DFT results

[HSE06 hybrid DFT] BN (F-43m), B on N's site, charge 0, spin 1, about Cs symmetry, nucleus: N with 4 B at 1.56 to 1.57 Å, 2.53 Å from the atom with the most spin, mean of 2 alike (remark: the ground state is unsure): ¹⁴N Fermi contact hyperfine constant = 4.91 MHz, nitrogen-14 anisotropic hyperfine parameter (A∥ − a)/2 = 1.48 MHz, ¹⁴N nuclear quadrupole coupling constant = -0.19 MHz, EFG asymmetry parameter η = 0.20, site spin magnetisation (Voronoi-cell integration) = 0.048 electrons, integrated s spin density inside the atomic PAW sphere = 0.004 electrons
[PBEsol on HSE06 geometries] wurtzite aluminum nitride, point defect Mo_Al, charge +1, spin 1, about C3v symmetry, nucleus: N with 3 Al at 1.91 Å and 1 Mo at 2.06 Å, 2.06 Å from the atom with the most spin: ¹⁴N Fermi contact hyperfine constant = -2.24 MHz, nitrogen-14 anisotropic hyperfine parameter (A∥ − a)/2 = -1.15 MHz, ¹⁴N nuclear quadrupole coupling constant = 0.74 MHz, site spin magnetisation (Voronoi-cell integration) = 0.097 electrons